Simulation summary

trigonal NaFeAlH6 (space group P312, No. 149), -1.5% biaxial strain parallel to (0001)
functional: DFT-HSE06
lattice parameter a: 4.221 Å
c-axis lattice parameter: 5.123 Å
D_calc: 2.350 g/cm³
average nearest-neighbor distance ⟨dNN⟩: 1.673 Å
shortest center-to-vertex distance in the Fe coordination polyhedron: 1.585 Å
longest center-to-vertex distance in the Fe coordination polyhedron: 1.585 Å

orthorhombic ZrTaNb6 (space group Amm2, No. 38)
functional: DFT-r2SCAN
lattice parameter a: 4.640 Å
b lattice parameter: 6.724 Å
c-axis lattice parameter: 9.529 Å
D_calc: 9.267 g/cm³
average nearest-neighbor distance ⟨dNN⟩: 2.839 Å
shortest center-to-vertex distance in the Nb coordination polyhedron: 2.805 Å

C18H8N4Te2 (space group C2/m)
functional: r2SCAN+D3(BJ)
lattice parameter a: 11.06 Å
b lattice parameter: 18.93 Å
c-axis lattice parameter: 3.346 Å
D_calc: 2.558 g/cm³
average nearest-neighbor distance ⟨dNN⟩: 1.272 Å
β (conventional cell): 97.12 degrees

monoclinic In3GaAl2Sb6 (space group Pm, No. 6)
functional: DFT-HSE06
lattice parameter a: 7.785 Å
b lattice parameter: 4.484 Å
c-axis lattice parameter: 11.00 Å
D_calc: 5.186 g/cm³
average nearest-neighbor distance ⟨dNN⟩: 2.719 Å

hexagonal Hf3IrAu2Al3 (space group P-62m, No. 189), under an applied pressure of 12 GPa
functional: DFT-r2SCAN
lattice parameter a: 6.545 Å
c-axis lattice parameter: 4.022 Å
D_calc: 13.39 g/cm³
average nearest-neighbor distance ⟨dNN⟩: 2.599 Å
shortest center-to-vertex distance in the Au coordination polyhedron: 2.542 Å
longest center-to-vertex distance in the Au coordination polyhedron: 2.816 Å

monoclinic Sc4SbTeSeS (space group P2/m, No. 10)
functional: DFT-r2SCAN
lattice parameter a: 6.863 Å
b lattice parameter: 3.928 Å
c-axis lattice parameter: 6.928 Å
D_calc: 5.081 g/cm³
average nearest-neighbor distance ⟨dNN⟩: 2.706 Å
β (conventional cell): 109.0 degrees

monoclinic ordered Cu2HfSe2.5S0.5 (space group Pm, No. 6)
functional: DFT-PBEsol
lattice parameter a: 6.285 Å
b lattice parameter: 3.754 Å
c-axis lattice parameter: 10.26 Å
D_calc: 7.123 g/cm³
average nearest-neighbor distance ⟨dNN⟩: 2.387 Å
β (conventional cell): 91.24 degrees

cubic MgYCu2 (space group Fm-3m, No. 225)
functional: DFT-PBEsol
lattice parameter a: 6.559 Å
D_calc: 5.655 g/cm³
average nearest-neighbor distance ⟨dNN⟩: 2.840 Å